Computed values

r2SCAN+rVV10 gives the etch step (*Ge)(*Si)(*SiF)SiF + HF(g) → (*Ge)(*SiF)SiF2 + *SiH (HF breaking the Si-Si back bond; Ge in place of one of the site's Si neighbours) on F-Si(100) surface (2×1, 1 F on each dimer atom) (supercell cross-section 1.18 nm²) a ZPE correction to the activation energy from the adsorbed state of -0.09 eV, a ΔZPE (separated reactants → TS) of -0.04 eV, a ΔZPE_ads (before reaction) of 0.05 eV and a zero-point energy correction to the reaction energy relative to the separated reactants of 0.02 eV.